Computed values

r2SCAN run on triclinic SnSi5 [P1], neutral Si-site vacancy (V_Si) (site 1 of 10), 36-atom simulation cell, Sn-rich chemical potentials finished: E_f = 2.57 eV
optB88-vdW run on Ca5Ge3 [I4/mcm], neutral Ca vacancy (4-fold site), 32-atom cell, Ge-rich (remark: doubtful: it includes the strain energy of another functional's geometry) finished: E_f = 0.87 eV
rVV10 run on TiPt2Se3Te3 [P3m1], neutral Ti-on-Te antisite (site 3 of 3), 36-atom cell, from the pure elements finished: E_f = 0.27 eV
PET-OMat-S (machine-learned potential) run on PdCr2Te4 [I41/amd], neutral Cr vacancy, 28-atom cell, from the pure elements finished: E_f = 1.49 eV